Computed values

compound & symmetry & system & functional & result \\
\hline
rubidium lead oxide (Rb$_2$PbO$_3$) & Cmc2$_1$ & (3 1 1) slab & r2SCAN+rVV10 & surface energy per unit area 0.56 J/m^2 \\
titanium niobium indium nitride (Ti$_3$NbIn$_2$N$_2$) & P3m1 & (0001) slab & the study of adsorption in HSE06 (starting from r2SCAN's structures) & ΔE_H* (HSE06) -1.26 eV \\
Cr3Rh7 & C2/m & - & r²SCAN & bulk modulus 219 GPa \\
barium thorium oxide (BaThO$_3$) & Pnma & - & HSE & calculated minimum direct band gap 5.53 eV \\